Simulation summary

Task: estimate the r2SCAN+SOC result for the (101) surface of Ti4IrAu in P4/mmm (11.6 Å film).
Answer: density of states N(E) averaged over approximately EF ± 0.2 eV 0.653 states/eV per atom

Q: What does HSE06 hybrid DFT give for the (11-20) surface of CuAl3 in R-3m (7.0 Å film)?
A: The density of states N(E) averaged over approximately EF ± 0.2 eV is 0.273 states/eV per atom.

Q: What does HISS give for orthorhombic TiCo intermetallic in Pnma?
A: The density of states N(E) averaged over approximately EF ± 0.2 eV is 0.606 states/eV per atom.

Task: estimate the r2SCAN+D3(BJ)-ATM result for the (10-10) face of hexagonal hafnium copper telluride (Hf6CuTe2) in P-62m (6.5 Å film).
Answer: density of states N(E) averaged over approximately EF ± 0.2 eV 1.333 states/eV per atom

Q: What does HSEsol give for the (001) surface of BaNi3Ga2 in P-1 (13.9 Å film)?
A: The density of states N(E) averaged over approximately EF ± 0.2 eV is 0.454 states/eV per atom.

Q: What does HISS give for the (100) face of monoclinic Pd2Au8Ag intermetallic in C2/m (14.0 Å film) (remark: doubtful)?
A: The density of states N(E) averaged over approximately EF ± 0.2 eV is 0.254 states/eV per atom.

Q: What does r2SCAN-L give for the (010) face of monoclinic Mg7Zn2Al2 intermetallic in C2/m (8.2 Å film) (remark: doubtful)?
A: The density of states N(E) averaged over approximately EF ± 0.2 eV is 0.417 states/eV per atom.

Task: estimate the OFR2 result for a two-dimensional crystal of monoclinic AgGeSeS2 in C2/m (2 layers).
Answer: density of states N(E) averaged over approximately EF ± 0.2 eV 0.610 states/eV per atom

Q: What does HSE03+SOC give for the (10-10) face of trigonal LaScPd2Ga2 intermetallic in P-3m1 (7.7 Å film)?
A: The density of states N(E) averaged over approximately EF ± 0.2 eV is 0.689 states/eV per atom.

Task: estimate the r2SCAN meta-GGA result for the (001) surface of YPdGe2 in Cmcm (4.3 Å film).
Answer: density of states N(E) averaged over approximately EF ± 0.2 eV 0.740 states/eV per atom

Q: What does vdW-DF2 give for the (10-10) face of trigonal MnNi3Ga2 intermetallic in P-3m1 (10.5 Å film)?
A: The density of states N(E) averaged over approximately EF ± 0.2 eV is 0.644 states/eV per atom, the spin polarization near EF is -21.12 % and the largest local magnetic moment (spin contribution) is 3.277 Bohr magnetons.

Q: What does MS1 give for an AuCu3-type Pd3Y(111) slab (9.4 Å film)?
A: The density of states N(E) averaged over approximately EF ± 0.2 eV is 0.549 states/eV per atom.

Q: What does HSE06 hybrid DFT give for the (11-20) face of rhombohedral scandium hafnium nitride (ScHfN2) in R-3m (7.9 Å film)?
A: The density of states N(E) averaged over approximately EF ± 0.2 eV is 0.374 states/eV per atom.

Task: estimate the r2SCAN+D4 result for the (10-10) face of hexagonal magnesium indium phosphide (MgIn2P2) in P6_3/mmc (10.2 Å film).
Answer: density of states N(E) averaged over approximately EF ± 0.2 eV 0.577 states/eV per atom

Task: estimate the HSE06 hybrid DFT result for the (001) surface of SrMg4Ag2 in P42/mnm (4.6 Å film) (remark: doubtful).
Answer: density of states N(E) averaged over approximately EF ± 0.2 eV 0.342 states/eV per atom

Q: What does HSE06 hybrid DFT give for the (110) surface of AgAl3 in P4/nmm (4.1 Å film)?
A: The density of states N(E) averaged over approximately EF ± 0.2 eV is 0.387 states/eV per atom.

Q: What does DFT (PBEsol) give for the (110) face of tetragonal FeCoPd4 intermetallic in P4/mmm (7.6 Å film)?
A: The density of states N(E) averaged over approximately EF ± 0.2 eV is 1.075 states/eV per atom, the spin polarization near EF is -67.85 % and the largest local magnetic moment (spin contribution) is 3.193 Bohr magnetons.

Task: estimate the HSE12s result for the (10-11) face of rhombohedral vanadium palladium carbide (V2Pd2C) in R-3m (4.9 Å film).
Answer: density of states N(E) averaged over approximately EF ± 0.2 eV 0.578 states/eV per atom

Q: What does r2SCAN meta-GGA give for the (100) surface of HfFe4Ge2 in P42/mnm (3.5 Å film)?
A: The density of states N(E) averaged over approximately EF ± 0.2 eV is 0.776 states/eV per atom, the spin polarization near EF is -12.29 % and the largest local magnetic moment (spin contribution) is 2.992 Bohr magnetons.

Task: estimate the DFT-LDA result for the (10-10) face of hexagonal lanthanum indium antimonide (La6In2Sb) in P-62m (15.1 Å film).
Answer: density of states N(E) averaged over approximately EF ± 0.2 eV 1.516 states/eV per atom

Q: What does r2SCAN+D3(BJ)-ATM+SOC give for the (100) face of tetragonal Th2Pd2In intermetallic in P4/mbm (7.8 Å film)?
A: The density of states N(E) averaged over approximately EF ± 0.2 eV is 0.729 states/eV per atom.

Task: estimate the DFT (PBEsol) result for the (11-20) face of rhombohedral Fe3Ni5 intermetallic in R3m (3.7 Å film).
Answer: density of states N(E) averaged over approximately EF ± 0.2 eV 1.340 states/eV per atom, spin polarization near EF -68.02 % and largest local magnetic moment (spin contribution) 2.969 Bohr magnetons

Q: What does r2SCAN+SOC give for the (110) surface of Au4Si in C2221 (14.0 Å film) (remark: doubtful)?
A: The density of states N(E) averaged over approximately EF ± 0.2 eV is 0.172 states/eV per atom.

Q: What does HSE06 hybrid DFT give for La3FeAl3Si2 in P-62m?
A: The density of states N(E) averaged over approximately EF ± 0.2 eV is 0.381 states/eV per atom.

Task: estimate the r2SCAN+SOC result for the (11-20) face of trigonal Ru5RhPt2 intermetallic in P3m1 (4.1 Å film).
Answer: density of states N(E) averaged over approximately EF ± 0.2 eV 1.516 states/eV per atom

Task: estimate the DFT (PBEsol) result for Y3Pt2AuZn3 in P-62m.
Answer: density of states N(E) averaged over approximately EF ± 0.2 eV 0.668 states/eV per atom, Hill shear modulus 37.03 GPa, isotropic Young's modulus in the Voigt–Reuss–Hill (VRH) scheme 99.82 GPa, elastic stiffness c11 157.4 GPa, elastic stiffness c12 81.23 GPa and elastic stiffness c13 93.52 GPa

Task: estimate the r2SCAN meta-GGA result for the (100) surface of Ru5Rh in C2/m (4.7 Å film).
Answer: density of states N(E) averaged over approximately EF ± 0.2 eV 1.097 states/eV per atom

Task: estimate the DFT-LDA result for a sheet of Fe2Ga2S5 in P-3m1 (1 layer) (remark: not the ground state).
Answer: density of states N(E) averaged over approximately EF ± 0.2 eV 0.913 states/eV per atom, spin polarization near EF -64.09 % and largest local magnetic moment (spin contribution) 3.050 Bohr magnetons

Q: What does HSE06 hybrid DFT give for MnFe2PdNi2 in P4mm?
A: The density of states N(E) averaged over approximately EF ± 0.2 eV is 0.309 states/eV per atom, the spin polarization near EF is -37.86 % and the largest local magnetic moment (spin contribution) is 4.055 Bohr magnetons.

Q: What does r2SCAN+SOC give for the (110) surface of WMo9 in P4/mmm (8.9 Å film) (remark: doubtful)?
A: The density of states N(E) averaged over approximately EF ± 0.2 eV is 0.856 states/eV per atom.

Task: estimate the DFT-LDA result for hexagonal titanium palladium germanide (TiPdGe) in P6_3mc.
Answer: density of states N(E) averaged over approximately EF ± 0.2 eV 0.395 states/eV per atom

Task: estimate the r2SCAN meta-GGA result for the (110) surface of Hf5Ru4Ni in P4/mmm (6.8 Å film) (remark: doubtful).
Answer: density of states N(E) averaged over approximately EF ± 0.2 eV 0.582 states/eV per atom